{"compound": "FeCoSn4", "space_group": "I422", "method": "DFT-HSE06", "net magnetic moment μ [μB/atom]": 0.69}
{"compound": "FeAuF6", "space_group": "R-3", "system": "-1.6% (10-10) biaxial strain", "method": "N12-SX", "net magnetic moment μ [μB/atom]": 0.38}
{"compound": "WMnMoAl", "space_group": "F-43m", "system": "fixed WMnFeAl cell", "method": "DFT-HSE06", "net magnetic moment μ [μB/atom]": 0.51}
{"compound": "NbVCN", "space_group": "P-6m2", "method": "DFT-HSE06", "net magnetic moment μ [μB/atom]": 0.31}